A (010)-oriented surface of Ru2Co3Ni2 (Cm, No. 8) (8.9 Å film) was studied in HSE, where its average DOS within approximately ±0.2 eV of the Fermi level equals 0.278 states/eV per atom, its near-EF spin polarization equals -21.94 % and its largest on-site spin moment equals 2.274 μ_B.
Within HSE, a (100)-oriented surface of SnGe4Si (I-4m2, No. 119) (4.1 Å film, hydrogen-capped) is found to have a theoretical energy band gap of 2.2 eV.
A (11-20)-oriented surface of BaMgPdAl (R3m, No. 160) (11.2 Å film) was studied in HSE12s, where its average DOS within approximately ±0.2 eV of the Fermi level equals 0.659 states/eV per atom.
Within r²SCAN, Pb substituting for La in La2CuO4 (Cmce) (1 in 8) (remark: doubtful: the average over energy may be far from the value at the Fermi level itself, and can even change the other way) is found to have an average DOS within approximately ±0.4 eV of the Fermi level of 0.150 states/eV per atom.
A neutral Pt-site vacancy (site 2 of 6) in Pt3Ag2 (P1, No. 1) (30-atom cell) was studied in HSE, where its average DOS within approximately ±0.4 eV of the Fermi level equals 0.547 states/eV per atom.
A neutral O-site vacancy (next to 1 Nb) in Sr2NbO4 (I4/mmm, No. 139) (35-atom cell) was studied in HSE, where its average DOS within approximately ±0.4 eV of the Fermi level equals 0.229 states/eV per atom.
Within HSE, a neutral Pd-site vacancy (next to 9 Pd and 3 Zn) in Pd5Zn (P-62m, No. 189) (36-atom cell) is found to have an average DOS within approximately ±0.4 eV of the Fermi level of 0.817 states/eV per atom.
Neutral interstitial H in RbCrCl3 (C2/c, No. 15) (40-atom cell) was studied in GAM (remark: not the ground state), where its M_tot per cell equals 31 μ_B and its largest on-site spin moment equals 3.792 μ_B.
Within r²SCAN, a neutral La-on-Cu antisite defect (8-fold site) in LaCu4Ga6 (P-6m2, No. 187) (33-atom cell) is found to have an average outward relaxation of the first-neighbor shell around the defect of 0.287 angstrom and a greatest distance moved by any host atom of 0.785 angstrom.
A (001)-oriented surface of Ba3CaMg (Cmcm, No. 63) (9.3 Å film) was studied in HSE, where its average DOS within approximately ±0.2 eV of the Fermi level equals 1.194 states/eV per atom.
The (110) surface of Ta4Ru3Al (P4/mmm) (10.6 Å film) was studied in HSE, where its E_vac − EF equals 4.5 eV.
Au (Fm-3m, No. 225) was studied in LDA (VWN) (remark: doubtful), where its average DOS within approximately ±0.4 eV of the Fermi level equals 0.361 states/eV per atom.
Within GGA-PBEsol, Li2BaGeO4 (I-42m, No. 121) is found to have an E_form of -2.3 eV per atom.
Ti3VC2Sb2 (P3m1, No. 156) was studied in HSE, where its average DOS within approximately ±0.2 eV of the Fermi level equals 0.375 states/eV per atom.
The (001) surface of TaNb2W8 (C2/m) (13.7 Å film) was studied in HSE, where its E_vac − EF equals 3.8 eV.
A neutral Pd-site vacancy (next to 9 Pd and 3 Pt) in Pt2Pd5 (C2/m, No. 12) (28-atom cell, Pd-rich) was studied in GGA-PBEsol, where its defect formation enthalpy ΔHf equals 1.4 eV.